{"formula": "triclinic Cu7Cr8VO32", "sg": "P-1", "xc": "r2SCAN+U", "remark": "the magnetic order is undecided", "largest atom-resolved magnetic moment [μ_B]": 1.28, "J_s [T]": 0.08, "abs(P(E_F)) [%]": 100, "lowest energy among non-FM spin configurations, referenced to FM [meV per magnetic atom]": -12}
{"formula": "hexagonal Ti2IrGa3", "sg": "P63/mmc", "xc": "r²SCAN", "largest atom-resolved magnetic moment [μ_B]": 0.49, "J_s [T]": 0.00, "abs(P(E_F)) [%]": 0.00, "lowest energy among non-FM spin configurations, referenced to FM [meV per magnetic atom]": -32}
{"formula": "TiZn2 Laves phase", "xc": "r²SCAN", "largest atom-resolved magnetic moment [μ_B]": 1.09, "J_s [T]": 0.36, "abs(P(E_F)) [%]": 5, "lowest energy among non-FM spin configurations, referenced to FM [meV per magnetic atom]": 51}
{"formula": "monoclinic In31ZrTe16S32", "sg": "Cm", "xc": "r2SCAN+rVV10", "remark": "the magnetic order is undecided", "largest atom-resolved magnetic moment [μ_B]": 0.36, "J_s [T]": 0.00, "lowest energy among non-FM spin configurations, referenced to FM [meV per magnetic atom]": 0.0}